| Formula | Symmetry | Case | Theory | Remark | Result |
|---|---|---|---|---|---|
| diamond cubic Si | Fd3̄m, no. 227 | defect pair of substitutional Sn and interstitial Si, charge +1, spin 1/2, about Cs symmetry, nucleus: Si with 4 Si at 2.38 to 2.39 Å, 2.77 Å from the atom with the most spin | PBEsol on HSE06 geometries | this charge is never the stable one | integrated spin magnetization in the atom's Voronoi volume 0.016 electrons |
| 4H-SiC | P6₃mc, no. 186 | Cu atom occupying a Si lattice site, 4H polytype, charge +1, spin 1, on the hexagonal site of Si, about C1 symmetry, nucleus: Cu with 4 C at 2.00 to 2.02 Å, part of the defect, 2.01 Å from the atom with the most spin | PBEsol on HSE06 geometries | - | integrated spin magnetization in the atom's Voronoi volume 0.406 electrons |
| monoclinic HfO₂ | P2₁/c, no. 14 | defect pair of a Si atom occupying a Hf lattice site and an O vacancy defect, charge -1, spin 1/2, on the O site with 3 Hf at a mean 2.08 Å, about C1 symmetry, nucleus: Si with 2 O at 1.70 to 1.74 Å and 1 Hf at 2.75 Å, part of the defect and with the most spin | hybrid DFT (HSE06) | - | integrated spin magnetization in the atom's Voronoi volume 0.514 electrons; s-orbital spin population in the atom's PAW sphere 0.087 electrons; PAW-sphere p spin population of the atom 0.172 electrons; Nd↑ − Nd↓ in the atom's PAW sphere 0.004 electrons |